Calculated properties

When the (11$\bar{2}$0) facet of hexagonal Ti$_3$Se$_4$ (P6$_3$/m, No. 176) is calculated with r2SCAN, the adsorption energy E$_{ads}$ of H at the r2SCAN level is -0.55 eV.

When $\mathrm{O_{i}}$ in cubic ZnCd$_7$Te$_8$ (F$\bar{4}$3m, No. 216) is calculated with r2SCAN+rVV10, the single-atom oxygen binding energy in the host is 0.53 eV, the relaxation volume Ω$_{rel}$ of an interstitial oxygen atom is 13.4 Å³ and the change in total magnetic moment of the cell on adding one O atom is 0.00 Bohr magnetons.

We ran r2SCAN on L11 CuNi and found that its crystal density is 9.35 g/cm^3, its energy above the convex hull of competing phases is 39 meV atom⁻¹, its atomization energy per atom is 4.22 eV/atom and its N(E$_F$) is 0.57 per eV per atom.

When the (310) facet of tetragonal AlZr$_2$ (I4/mcm, No. 140) is calculated with r2SCAN, the γ$_{surf}$ is 1.86 J/m².